[HSE06 + one-dimensional multiphonon theory] wurtzite GaN [P6₃mc, #186], Sn–H complex (Sn_Ga–Hᵢ), total spin moment of 1 μB in the +1 charge state and 0 μB in the 0 charge state, with a metastable structure in the 0 charge state (remark: one charge is never the lowest (negative U); near or past the s-wave limit, so it only shows fast capture; such values missed their lab check badly, and real capture can be far faster): direct nonradiative multiphonon electron capture cross section at T = 300 K, initial charge state +1 = 4.3e-13 cm², direct nonradiative multiphonon electron capture cross section at T = 150 K, initial charge state +1 = 7.3e-13 cm², direct nonradiative multiphonon electron capture cross section at T = 450 K, initial charge state +1 = 3.2e-13 cm², direct multiphonon rate coefficient for electron capture at T = 300 K into the defect with initial charge q = +1 = 1.1e-05 cm³/s, activation energy of the electron capture cross-section near 300 K, charge state +1 = -0.02 eV
[DD-r2SCAN + one-dimensional multiphonon theory with HSE06 coupling] anatase (TiO₂), Fe atom occupying a Ti lattice site (Fe_Ti), overall spin moment 3 μB when the defect charge is +1, 4 μB when it is 0 (remark: the same atoms are lower as another defect; from an extrapolated curve; other routes probably dominate; such values missed their lab check badly, and real capture can be far faster): direct nonradiative multiphonon electron capture cross section at T = 300 K, initial charge state +1 = 8.1e-24 cm²
[DD-r2SCAN + one-dimensional multiphonon theory with HSE06 coupling] diamond cubic Si [Fd-3m], Zn on Si's site next to interstitial C, net spin 0 μB at charge 0 and 1 μB at charge -1, in a metastable form at charge 0 (remark: the same atoms are lower as another defect; other routes probably dominate; such values missed their lab check badly, and real capture can be far faster): direct nonradiative multiphonon electron capture cross section at T = 300 K, initial charge state 0 = 2.8e-24 cm²
[DD-r2SCAN + one-dimensional multiphonon theory with HSE06 coupling] wurtzite AlN [P6₃mc, #186], Ti–H complex (Ti_Al–Hᵢ), total spin moment of 0 μB in the +2 charge state and 1 μB in the +1 charge state, with a metastable structure in the +1 charge state (remark: one charge is never the lowest (negative U); the pair isn't bound at some charges; other routes probably dominate; depends on where the coupling is taken; such values missed their lab check badly, and real capture can be far faster): direct nonradiative multiphonon electron capture cross section at T = 300 K, initial charge state +2 = 2.1e-22 cm²
[DD-r2SCAN + one-dimensional multiphonon theory with HSE06 coupling] α-Al₂O₃ [R3̄c, #167], Re atom occupying an Al lattice site (Re_Al), overall spin moment 1 μB when the defect charge is -3, 0 μB when it is -4 (remark: one charge is never the lowest (negative U); an unsure charge correction; the repulsion is overstated; such values missed their lab check badly, and real capture can be far faster): direct nonradiative multiphonon electron capture cross section at T = 300 K, initial charge state -3 = 5e-21 cm²
[HSE06 + one-dimensional multiphonon theory] monoclinic HfO₂ [P2₁/c, #14], N–vacancy complex (N_O–V_O), 4-fold Hf-coordinated O site (mean distance 2.20 Å) and 4-fold Hf-coordinated O site (mean distance 2.20 Å), total magnetic moment 1 μB for q = 0 and 0 μB for q = -1, metastable configuration for q = 0 (remark: such values missed their lab check badly, and real capture can be far faster): direct nonradiative multiphonon electron capture cross section at T = 300 K, initial charge state 0 = 1.3e-16 cm², direct nonradiative multiphonon electron capture cross section at T = 150 K, initial charge state 0 = 6.5e-17 cm², direct nonradiative multiphonon electron capture cross section at T = 450 K, initial charge state 0 = 2.5e-16 cm², direct multiphonon rate coefficient for electron capture at T = 300 K into the defect with initial charge q = 0 = 1.2e-09 cm³/s, activation energy of the electron capture cross-section near 300 K, charge state 0 = 0.04 eV
[HISS + one-dimensional multiphonon theory with HSE06 coupling] zinc-blende CdTe [F4̄3m, #216], Pd atom occupying a Cd lattice site (Pd_Cd), overall spin moment 3 μB when the defect charge is +1, 2 μB when it is 0 (remark: near or past the s-wave limit, so it only shows fast capture; such values missed their lab check badly, and real capture can be far faster): direct nonradiative multiphonon hole capture cross section at T = 300 K, initial charge state 0 = 2.3e-14 cm²
[HSE06 + one-dimensional multiphonon theory] monoclinic Ga₂O₃, Zr–vacancy complex (Zr_Ga–V_Ga), Ga sites with 4 O ligands, mean bond length 1.84 Å, and 4 O ligands, mean bond length 1.84 Å, net spin moment 2 μB when the charge is 0 and 1 μB when it is -1 (remark: it has rearranged away from the named sites; one charge is never the lowest (negative U); the carrier changes its orbital on the way; from an extrapolated curve; such values missed their lab check badly, and real capture can be far faster): direct nonradiative multiphonon electron capture cross section at T = 300 K, initial charge state 0 = 5e-18 cm², direct nonradiative multiphonon electron capture cross section at T = 150 K, initial charge state 0 = 2.1e-18 cm², direct nonradiative multiphonon electron capture cross section at T = 450 K, initial charge state 0 = 1.1e-17 cm², direct multiphonon rate coefficient for electron capture at T = 300 K into the defect with initial charge q = 0 = 1.1e-10 cm³/s, activation energy of the electron capture cross-section near 300 K, charge state 0 = 0.05 eV
[HISS + one-dimensional multiphonon theory with HSE06 coupling] HfSiO4 [I41/amd], Y on Hf's site, net spin 1 μB at charge 0 and 0 μB at charge -1 (remark: the carrier changes its orbital on the way; from an extrapolated curve; other routes probably dominate; near or past the s-wave limit, so it only shows fast capture; such values missed their lab check badly, and real capture can be far faster): direct nonradiative multiphonon hole capture cross section at T = 300 K, initial charge state -1 = 1.9e-14 cm²
[HSE06 + one-dimensional multiphonon theory] rutile SnO₂, Hg atom occupying a Sn lattice site (Hg_Sn), overall spin moment 2 μB when the defect charge is 0, 1 μB when it is -1 (remark: other routes probably dominate; such values missed their lab check badly, and real capture can be far faster): direct nonradiative multiphonon hole capture cross section at T = 300 K, initial charge state -1 = 1.6e-19 cm², direct nonradiative multiphonon hole capture cross section at T = 150 K, initial charge state -1 = 1.5e-19 cm², direct nonradiative multiphonon hole capture cross section at T = 450 K, initial charge state -1 = 2.6e-19 cm², hole capture coefficient C_p at 300 K by direct multiphonon capture, initial charge state -1 = 1.6e-12 cm³/s, E_a(σ_p) near 300 K, q = -1 before capture = 0.02 eV
[r2SCAN + one-dimensional multiphonon theory with HSE06 coupling] tetragonal TiSrO₃, Ni atom occupying a Ti lattice site (Ni_Ti), overall spin moment 1 μB when the defect charge is -1, 2 μB when it is -2 (remark: one charge is never the lowest (negative U); depends on the cell's size; may include a distortion of the host itself; other routes probably dominate; such values missed their lab check badly, and real capture can be far faster): direct nonradiative multiphonon hole capture cross section at T = 300 K, initial charge state -2 = 3.1e-15 cm²
[r2SCAN + one-dimensional multiphonon theory with HSE06 coupling] C [Fd3̄m, #227], substitutional Ir (Ir_C), overall spin moment 1 μB when the defect charge is 0, 0 μB when it is -1 (remark: from an extrapolated curve; such values missed their lab check badly, and real capture can be far faster): direct nonradiative multiphonon electron capture cross section at T = 300 K, initial charge state 0 = 3.8e-16 cm²
[DD-r2SCAN + one-dimensional multiphonon theory with HSE06 coupling] zinc-blende GaAs [F4̄3m, #216], Rh atom occupying a Ga lattice site (Rh_Ga), overall spin moment 2 μB when the defect charge is 0, 3 μB when it is -1 (remark: the spin is unsure; the carrier changes its orbital on the way; other routes probably dominate; such values missed their lab check badly, and real capture can be far faster): direct nonradiative multiphonon electron capture cross section at T = 300 K, initial charge state 0 = 3.5e-22 cm²
[HISS + one-dimensional multiphonon theory with HSE06 coupling] rutile GeO2 [P42/mnm], Au on Ge's site, net spin 0 μB at charge +1 and 1 μB at charge 0, in a metastable form at charge 0 (remark: the carrier changes its orbital on the way; from an extrapolated curve; other routes probably dominate; such values missed their lab check badly, and real capture can be far faster): direct nonradiative multiphonon electron capture cross section at T = 300 K, initial charge state +1 = 1.1e-17 cm²
[HISS + one-dimensional multiphonon theory with HSE06 coupling] monoclinic ZrO₂ [P2₁/c, #14], C atom occupying an O lattice site (C_O), O site type: 3 × Zr at mean 2.09 Å, spin polarization 1 μB at q = +1 and 0 μB at q = 0, metastable minimum used for q = 0 (remark: one charge is never the lowest (negative U); other routes probably dominate; depends on where the coupling is taken; such values missed their lab check badly, and real capture can be far faster): direct nonradiative multiphonon electron capture cross section at T = 300 K, initial charge state +1 = 1.5e-17 cm²
[DD-r2SCAN + one-dimensional multiphonon theory with HSE06 coupling] 3C-GaP, Ir atom occupying a Ga lattice site (Ir_Ga), overall spin moment 1 μB when the defect charge is +1, 0 μB when it is 0 (remark: the spin is unsure; a lower electronic state was found; from an extrapolated curve; such values missed their lab check badly, and real capture can be far faster): direct nonradiative multiphonon hole capture cross section at T = 300 K, initial charge state 0 = 3.8e-18 cm²